Computed values

compound & symmetry & case & method & remark & result \\
\hline
TiTaN2 & I41/amd & Cu on N's site, an ordered alloy & r²SCAN & - & Bader charge of Cu -1.29 e; magnetic moment of Cu 0.0 μB; relaxation volume 10.3 Å³; shortest Cu-Ti distance 2.26 Å; shortest Cu-Ta distance 2.34 Å \\
the gas-phase dissociative electron attachment e⁻ + OsF5 → OsF4⁻ + F & - & - & ωB97M-V//ωB97X-D3(BJ) & not checked against measurements & thermochemical threshold energy at 0 K -0.98 eV \\
amorphous multicomponent oxide with In, Ga and Zn cations in a mole ratio of 5:1:6 & - & O atom (bonded to 2 In and 1 Zn; to 1 In, 1 Ga and 1 Zn without the defect; 2.05 Å from the defect) at an O vacancy holding one H (charge -1; as H on metal; the missing O was bonded to 1 In, 1 Ga and 1 Zn; nearest metals In at 1.7 Å, In at 2.0 Å, In at 2.3 Å, Zn at 2.3 Å and Zn at 3.7 Å) & r²SCAN & not checked against measurements; a learned potential made the glass; the structure isn't a minimum in HSE06; metals trap two of the electrons, and in HSE06 such forms are almost never as stable as charge +1; without the cell's charged background, about 0.2 eV higher per unit of positive charge; with the core hole its sign may differ & initial-state O 1s binding-energy shift (relative to its element's mean in the defect-free film) 0.01 eV; initial-state O 1s binding-energy shift (relative to the same atom without the defect) 0.28 eV \\
one Cu adatom on O/W(110) (θ_O = 0.5 ML, 2×1 order, O in threefold hollows) & - & - & RPBE & the same calculation in r2SCAN+rVV10 missed its lab check on barriers & hopping diffusion barrier in the easiest direction 0.299 eV; hopping diffusion barrier in the second easiest direction 1.646 eV \\
acid ionization [WOF$_3$(OH)(H$_2$O)](aq) ⇌ H⁺(aq) + [WO$_2$F$_3$(H$_2$O)]⁻(aq) & - & - & LC-ωPBE-D3(BJ)/SMD//B3LYP-D4 with no outer waters and a literature proton hydration energy & the same calculation in ωB97M-V/SMD missed its lab check; the method's mean absolute error on like measurements is 4.1 log units & pKa at 25 °C -2.2 \\
monoclinic hafnium dioxide & P2$_1$/c & complex formed by a substitutional Al impurity at the Hf site and a H interstitial, net spin 1 μB at charge -1 and 0 μB at charge -2, in a metastable form at charge -1 & HISS & one charge is never the lowest (negative U); it has rearranged away from the named sites; this method missed its lab check & transition level above valence band (-1/-2) 3.36 eV; transition level below conduction band (-1/-2) 3.22 eV \\
monoclinic (P21/c) ZrO2 & - & clamped to the polar phase's (111) plane at -3% biaxial strain, in its own lowest orientation & r2SCAN+rVV10 & - & density 5.993 g/cm³; effective polar phonon frequency 350 cm-1 \\
loss of OH from SeO(OH)$_2$ to give SeO(OH) in the gas phase & - & - & PBE0-D3(BJ)//ωB97X-D3(BJ) & not checked against measurements & bond dissociation energy at 0 K 2.76 eV \\
CH on S's site in free-standing monolayer 1T-HfS2 & - & - & HSE06 & depends on the cell's size; one charge is never the lowest in HSE06 (negative U); such values missed their lab check & transition level above valence band (0/-1) 0.50 eV; transition level below conduction band (0/-1) 1.68 eV; transition level relative to the vacuum level (0/-1) -6.55 eV \\
gaseous Rh(OH) & - & name: hydroxorhodium & ωB97M-V//ωB97X-D3(BJ) & not checked against measurements; a ground state's spin is unsure; spin-contaminated & adiabatic electron affinity 0.93 eV \\
NO* → N* + O* on Mo(110) & - & - & RPBE//rev-vdW-DF2 & not checked against measurements & reaction energy (each species adsorbed separately) -3.12 eV \\
clean α-Al$_2$O$_3$(0001) surface & - & ordered monolayer of the alcohol C12H26O (R-OH → RO* + H*, R = dodecyl, H* on a surface anion), 2.56 molecules per nm², 1 per cell & r2SCAN+rVV10 on rev-vdW-DF2 geometries & this kind of calculation missed its lab check; such changes were mostly too negative & change in work function on coating (the step in the vacuum level, with no band bending) 0.90 eV \\